{"compound": "Pd2AgCuIn (11-20)", "space_group": "R3m, #160", "system": "t_film = 4.3 Å", "method": "DFT-HSE06", "remark": "doubtful: it includes the strain energy of another functional's geometry", "surface energy γ [J/m²]": 0.97}
{"compound": "PdIn2 (111)", "space_group": "Fm-3m, #225", "system": "t_film = 7.3 Å", "method": "HISS", "remark": "doubtful: it includes the strain energy of another functional's geometry", "surface energy γ [J/m²]": 0.85}
{"compound": "MgRhIn2", "space_group": "Cmcm", "system": "(001) surface, 16.8 Å film", "method": "DFT-PBEsol", "surface energy γ [J/m²]": 1.10}
{"compound": "ordered Zr0.5Ti0.5As (11-20)", "space_group": "P-3m1, #164", "system": "t_film = 7.4 Å", "method": "DFT-r2SCAN", "surface energy γ [J/m²]": 1.44}
{"compound": "Rh2Au3Zn4", "space_group": "P-3m1", "system": "(11-20) surface, 8.6 Å film", "method": "DFT-HSE06", "remark": "doubtful: it includes the strain energy of another functional's geometry", "surface energy γ [J/m²]": 1.30}
{"compound": "CaZn2Bi2 (10-11)", "space_group": "P-3m1, #164", "system": "t_film = 7.0 Å", "method": "SevenNet-l3i5 (machine-learned potential)", "surface energy γ [J/m²]": 0.13}
{"compound": "SrRuPb2O6", "space_group": "P21/c", "system": "(001) surface, 8.3 Å film", "method": "SevenNet-l3i5 (machine-learned potential)", "surface energy γ [J/m²]": 0.43}
{"compound": "Ti3Ir", "space_group": "Immm", "system": "(010) surface, 6.6 Å film", "method": "DFT-PBEsol", "surface energy γ [J/m²]": 2.34}
{"compound": "Y5PtS4 (100)", "space_group": "I4/mmm, #139", "system": "t_film = 3.9 Å", "method": "DFT-HSE06", "remark": "doubtful: it includes the strain energy of another functional's geometry", "surface energy γ [J/m²]": 1.15}
{"compound": "ordered PbSe0.5Te0.5 (100)", "space_group": "Pmmn, #59", "system": "t_film = 13.3 Å", "method": "PET-OMat-S (machine-learned potential)", "surface energy γ [J/m²]": 0.24}
{"compound": "YZnSbO (100)", "space_group": "P4/nmm, #129", "system": "t_film = 8.1 Å", "method": "DFT-r2SCAN", "surface energy γ [J/m²]": 0.79}
{"compound": "monoclinic CsSnCl3 (001)", "system": "t_film = 23.0 Å", "method": "DFT-PBEsol", "surface energy γ [J/m²]": 0.07}
{"compound": "Ba2InTe4 (100)", "space_group": "P2_1/m, #11", "system": "t_film = 7.8 Å", "method": "SCAN+rVV10", "remark": "doubtful: it includes the strain energy of another functional's geometry", "surface energy γ [J/m²]": 0.47}
{"compound": "NaLiTe", "space_group": "Pnma", "system": "(010) surface, 11.4 Å film", "method": "DFT-HSE06", "surface energy γ [J/m²]": 0.40}
{"compound": "NiCuIn4 (101)", "space_group": "P4/mmm, #123", "system": "t_film = 14.3 Å", "method": "OFR2", "remark": "doubtful: it includes the strain energy of another functional's geometry", "surface energy γ [J/m²]": 0.92}
{"compound": "CdS (11-20)", "space_group": "R3m, #160", "system": "t_film = 6.2 Å", "method": "DFT-PBEsol", "surface energy γ [J/m²]": 0.43}